Task: estimate the GGA-PBEsol result for wurtzite GaN doped with 50% Sc on the cation sites (no applied stress, one SQS realization with cell contents Ga<sub>24</sub>Sc<sub>24</sub>N<sub>48</sub>, uniformly poled (one domain)) (remark: not checked against measurements).
Answer: 33 component of the piezoelectric stress tensor e 2.75 C/m², 31 component of the piezoelectric stress tensor e -0.61 C/m², 15 component of the piezoelectric stress tensor e -0.19 C/m² and piezoelectric modulus e<sub>31</sub>,f of a laterally clamped film -3.09 C/m²